Computed values

With PBEsol, we obtain for TiGa2 [Cmmm] (+2.4% uniaxial strain along [010]) a density of states within about 0.2 eV of the Fermi level of 0.441 states/eV per atom, an energy relative to the unstrained cell of 4.104 meV/atom and a uniaxial stress, positive in tension of 3.833 GPa.
With PET-OMat-S (machine-learned potential), we obtain for Sn4Co2PdNi [Amm2] a lowest optical phonon at the zone centre (negative if imaginary) of 26.38 cm⁻¹.
With rVV10, we obtain for Zn4AtI7 [Cm] a calculated smallest direct gap of 1.266 eV.
Calculations on SbPOCl8 [No. 62] (1 GPa) with PET-OMat-S+D3(BJ) (machine-learned potential) (remark: without LO-TO splitting) yield a highest zone-center phonon frequency of 1092 cm-1.